Task: estimate the PBEsol ΔSCF on r2SCAN+rVV10 geometries result for a surface Hf atom (bonded to 4 O and 2 F, and to Cl of the adsorbate; 0.9 Å below the adsorbate-free surface's top heavy atom) beside reacted HCl (split into Cl (on Hf) and H (on O)) on fluorinated monoclinic HfO2(001) with 7.6 × 10¹⁴ bridging F atoms/cm² (θ = 0.95 nm⁻²) (remark: its lab check passed, but had no case like this; one of several forms of this termination; the surface is metastable, as it has a lower form; other products may be lower; less sure for a transition metal in a compound).
Answer: core-level Hf 4f7/2 binding-energy shift (relative to the substrate's own line) 0.46 eV